Computed values

orthorhombic CuSbS (010) (space group Pnma), 7.9-Å-thick slab by DFT (r2SCAN) -> computed band-gap energy 0.00 eV
MgPdF4, (010)-oriented slab, ~13 Å thick ({110} of the parent tetragonal lattice), outermost F replaced by Br by DFT (r2SCAN) -> computed band-gap energy 0.00 eV
monoclinic Cu2ZrSSeTe (001) (space group C2/m), 7.0-Å-thick slab by hybrid DFT (HSE06) -> computed band-gap energy 1.01 eV
tetragonal RuPtNi2Al4 (space group P4mm) by r2SCAN+rVV10 -> computed band-gap energy 0.00 eV
hexagonal Nb3CN2 (10-10) (space group P-62m), 13.3-Å-thick slab by N12 -> computed band-gap energy 0.00 eV
KBH4 (space group P42/nmc), (100) surface, 7.0 Å film by SG4 -> computed band-gap energy 5.13 eV
orthorhombic MoPt3 (110) (space group Pmmm), 4.5-Å-thick slab by hybrid DFT (HSE06) -> computed band-gap energy 0.00 eV
monoclinic Ge2TeSSe2 (space group P21) by rev-vdW-DF2 -> computed band-gap energy 0.71 eV